DFT results

Crystal & Space group & System & Theory & Result & measured \\
\hline
LiRuGaSn & F$\bar{4}$3m & - & r²SCAN & magnetic moment 0.00 μB/atom & - \\
La$_{8}$AuTa$_{7}$O$_{32}$ & P1 & - & r²SCAN & cell volume per atom 13.7 A^3/atom & - \\
CsRhCuAs$_{2}$ & I$\bar{4}$m2 & - & r²SCAN & cell volume per atom 24.4 A^3/atom & - \\
Ca2CdAs2 & Cmc21 & - & r²SCAN & D$_{calc}$ 4.46 g/cc; energy relative to competing phases -54 meV per atom; cohesive energy 3.32 eV atom⁻¹ & - \\
CaNi$_{2}$Ga$_{2}$ (001) surface & I4/mmm & - & r²SCAN & surface energy σ 1.16 J/m² & - \\
HfTi$_{36}$Si$_{17}$N$_{18}$ & P$\bar{6}$m2 & - & PBEsol & D$_{calc}$ 5.00 g/cc; energy relative to competing phases 49 meV per atom; electronic density of states at the Fermi level N(E$_{F}$) 0.38 per eV per atom & - \\
NaAlO$_{2}$ & Cm & gap: HSE06 & the Bethe-Salpeter equation (on r²SCAN's bands) & BSE binding energy of the lowest singlet exciton 0.847 eV; E(first bright exciton) − E(S$_{1}$) 626 meV; energy of the first non-dark singlet exciton relative to the lowest singlet 0.000 meV; exciton singlet–triplet splitting 142.8 meV & - \\
Zn$_{6}$Ga$_{10}$Ge$_{9}$N$_{26}$ & P3 & - & HSE06 & computed E$_{g}$^dir 2.98 eV & - \\
RbHfAsSe & P2$_{1}$/m & - & r²SCAN & D$_{calc}$ 6.35 g/cc; cohesive energy 4.38 eV atom⁻¹ & - \\
Ag$_{3}$NbO$_{4}$ & P$\bar{1}$ & - & HSE06 & computed E$_{g}$^dir 2.08 eV & - \\
tetragonal Ru2Si3 & P-4c2 & - & HSE06 & computed band gap 0.87 eV & band gap = 0.44 eV (tetragonal, high-temperature phase, above 1200 K, high-temperature resistivity) \\
ordered Ba$_{0.75}$Sr$_{0.25}$O (210) surface & Pm$\bar{3}$m & - & r²SCAN & surface energy σ 0.63 J/m² & - \\
CaNiN & P42/mmc & - & r²SCAN+rVV10 & E$_{f}$ -0.79 eV atom⁻¹ & - \\
CaWO$_{4}$ & I4$_{1}$/a & - & r²SCAN & elongation of the crystal's equilibrium form 1; particle flatness (Wulff model) 1.17; Wulff area fraction of the main facet family 37 %; Wulff-averaged surface energy 0.67 J/m²; E$_{form}$ (5 nm NP) -2.806 eV atom⁻¹; equilibrium crystal shape (ECS) sphericity Ψ 0.94 & - \\
CsSn$_{7}$Se$_{14}$ & R$\bar{3}$ & - & r²SCAN+rVV10 & modulus of rigidity 8 GPa; Young's modulus 20 GPa & - \\
Sr$_{3}$Nb$_{2}$O$_{8}$ & R$\bar{3}$m & - & HSE06 & computed E$_{g}$^dir 5.86 eV; computed E$_{g}$ (with SOC) 5.82 eV & - \\